DFT results

P at the C site with added H near the interface between SiO$_{2}$ and 4H-SiC(11-20), 2.1 Å into the 4H-SiC from interface 1 by r2SCAN (remark: one site in one model; one charge is only metastable; the same calculation in HSE06 missed its lab check) → thermodynamic transition level ε(0/-1) relative to the 4H-SiC valence band maximum 3.51 eV, thermodynamic transition level ε(0/-2) relative to the 4H-SiC valence band maximum 2.98 eV